Computed values

r2SCAN with half a core hole predicts that an O atom (of a hydroxyl; neighbours Zn at 2.05 Å (which has 4 O), Zn at 2.09 Å (5 O), In at 2.28 Å (6 O); H at 0.971 Å; 0.97 Å from the defect) at interstitial H (charge +1; as a hydroxyl; nearest metals Zn at 2.3 Å, Zn at 2.3 Å, Zn at 2.5 Å, In at 2.6 Å and Ga at 2.9 Å) in amorphous InGaZnO<sub>4</sub> (a-InGaZnO<sub>4</sub>) (1 eV broadening, energy scale calibrated to ZnO's measured peak) (remark: not checked against measurements; a learned potential made the glass) has a peak photoabsorption cross section in the single-peaked O K-edge spectrum of 1.73 Mb.